Simulation summary

Calculations on the Zr-Nb-Be compound ZrNbBe₄ (F4̄3m) with r²SCAN yield a bulk modulus of 129 GPa.
Calculations on the calcium tin selenide CaSnSe₂ (R3̄m) with HSE06 yield a magnetic moment of 0.00 Bohr magnetons per atom.
With PBE, we obtain for the lithium titanium chloride LiTi₂Cl₆ (Fdd2) a calculated band-gap energy of 0.15 eV.
With r2SCAN+U, we obtain for Cs₂FeO(PO₄) (C222₁) a calculated Eg^dir of 3.35 eV.
With r2SCAN+rVV10, we obtain for the strontium manganese arsenide SrMn₂As₂ (I4/mmm) a crystal density of 5.38 g/cm^3, an energy above the convex hull of competing phases of -129 meV per atom and a cohesive energy of 3.93 eV per atom.
Calculations on the strontium chromium rhenium oxide Sr₃Cr₂Re₂O₁₂ (P4̄m2) with r²SCAN yield a magnetic moment of 0.21 Bohr magnetons per atom.
Calculations on the Ba-Au-Bi compound Ba₂AuBi (Fm3̄m) with PBE yield a cell volume per atom of 36.8 Å³/atom.
Calculations on the lanthanum nickel iron oxide La₂NiFeO₆ (C2/m) with PBE+U yield a calculated band-gap energy of 0.45 eV.
Calculations on the Mn-V-Ga compound Mn₂VGa (Fm3̄m) with PBE yield a magnetic moment of 0.49 Bohr magnetons per atom. Experimentally, it has a saturation moment per atom of 0.415 μB (L2_1).
With r2SCAN+rVV10, we obtain for PaAsTe (I4/mmm) a formation energy from the elements of -1.06 eV per atom.
Calculations on the Mg-Pd compound MgPd₂ (Immm) with r²SCAN yield a bulk modulus of 127 GPa.
With r2SCAN+rVV10, we obtain for PbC₄F₂ (P1̄) a formation energy from the elements of -1.08 eV per atom.
With r2SCAN+D3, we obtain for 3R-tantalum carbosulfide a formation energy from the elements of -1.03 eV per atom.
Calculations on Ca5Ac4C2 (Immm) with r2SCAN+rVV10 yield a cell volume per atom of 38.9 Å³/atom.
With PBE, we obtain for TaPtSn (F-43m) a largest site-resolved magnetic moment of 0.33 μ_B, a saturation magnetisation μ_0M_s of 0.10 T, a magnitude of the spin polarisation P at the Fermi energy of 51 % and an energy gain of the FM state over the most stable alternative spin configuration of 6 meV per magnetic atom.
With r²SCAN, we obtain for cobalt monoboride (CoB) (R3̄m) a magnetic moment of 0.00 Bohr magnetons per atom.
With r2SCAN+rVV10, we obtain for CsGaSe₂-mC16 a magnetic moment of 0.00 Bohr magnetons per atom.
Calculations on the cesium tin sulfide Cs₂SnS₃ (C2/m) with r²SCAN yield an electronic part of the relative permittivity at the r²SCAN level of 3.44.
Calculations on the sodium gallium hydride NaGaH₃ (C2/m) with PBEsol, harmonic yield a PBEsol frequency of the lowest zone-center optical mode (imaginary given as negative) of 39 cm-1, a highest Γ-point phonon frequency without LO-TO splitting (PBEsol) of 1756 cm-1, a PBEsol frequency of the softest cell-doubling mode (negative values denote imaginary modes) of 44 cm-1, a most negative phonon frequency (PBEsol, 0 if no imaginary modes) of 0 cm-1, a maximum phonon frequency (PBEsol) of 1774 cm-1 and a mean vibrational frequency calculated with the PBEsol functional of 636 cm-1.
Calculations on Th₅As₆Br₂ (C2) with r2SCAN+rVV10 yield a formation energy from the elements of -1.45 eV per atom.
With r2SCAN+rVV10, we obtain for MnFe2S4 (Fd-3m) a cell volume per atom of 18.0 Å³/atom.
Calculations on LuTlH3 (Pm-3m) with r²SCAN yield a magnetic moment of 0.00 Bohr magnetons per atom.
With r2SCAN+D4, we obtain for C₄O₂N₄S₂ (Pnnm) a magnetic moment of 0.00 Bohr magnetons per atom.
Calculations on the strontium calcium antimonide SrCaSb (I4/mmm) with r²SCAN yield a magnetic moment of 0.00 Bohr magnetons per atom.
With r2SCAN+rVV10, we obtain for HgIBr (Cmc21) a formation energy from the elements of -0.43 eV per atom.
Calculations on ScMgAl2B2C2 (P3m1) with r²SCAN yield a bulk modulus of 156 GPa.
With AFQMC on cohesion (with the RPA's size correction), we obtain for NaSbBr6 (R-3) an AFQMC cohesive energy of 2.32 eV per atom and a correlation fraction of the cohesive energy (E_coh^corr/E_coh) of 54 %.
With r2SCAN+U, we obtain for vanadium(IV) oxide (VO₂) (P2₁/c) a crystal density of 4.16 g/cm^3 and an energy above the convex hull of competing phases of 8 meV per atom. Measurements on VO2 (P21/c) find a density of 4.65 g/cm³ (monoclinic, X-ray density).
With TASK, we obtain for AgAlO2 (P63/mmc) a calculated smallest vertical gap minus fundamental gap at the TASK level of 1.09 eV.
With PBE, we obtain for BeB2C2 (I-42d) a magnetic moment of 0.00 Bohr magnetons per atom.
With r²SCAN, we obtain for the La-Ni-Ir compound LaNiIr₄ (P6̄m2) a crystal density of 15.67 g/cm^3, an energy above the convex hull of competing phases of 15 meV per atom, a cohesive energy of 6.59 eV per atom and a D(EF) of 0.80 per eV per atom.
Calculations on nickel(II) molybdate (NiMoO₄) (Cmcm) with r2SCAN+U yield a magnetic moment of 0.00 Bohr magnetons per atom.